Calculated properties

reaction Cu(CH3CH(CH2)CH3)* + H* → Cu* + CH3CH(CH3)CH3* on Al/Cu-terminated η2-CuAl(001) (axes b < c < a) by harmonic transition-state theory on r2SCAN+rVV10//rev-vdW-DF2 (remark: the same calculation in rev-vdW-DF2 missed its lab check on barriers; a lower minimum lies just before the saddle) => log10 of the forward reaction rate per site in s⁻¹ at unit coverages and 200 °C 1.3, log10 of the forward reaction rate per site in s⁻¹ at unit coverages and 300 °C 3.4, log10 of the forward reaction rate per site in s⁻¹ at unit coverages and 400 °C 4.9